Simulation summary

Pd3Bi (010) (Pmma) (2 Pd termination above PdBi) was studied in r²SCAN, where its workfunction equals 4.52 eV.